Simulation summary

[MACE-MPA-0 (machine-learned potential)] Ca₈Pd₃Au (space group P422): lowest zone-center optical phonon frequency (negative if imaginary) = 22.61 cm⁻¹
[HSE] ordered Mg₀.₅Hg₀.₅Te (space group I4̄2d), at 2 GPa: lowest zone-center optical phonon frequency (negative if imaginary) = 25.18 cm⁻¹
[SevenNet-l3i5 (machine-learned potential)] VNbCN (space group R3̄m): lowest zone-center optical phonon frequency (negative if imaginary) = -174.5 cm⁻¹
[r²SCAN] ordered In₀.₈Ga₀.₂P₀.₆Sb₀.₄ (space group R3m): lowest zone-center optical phonon frequency (negative if imaginary) = 29.15 cm⁻¹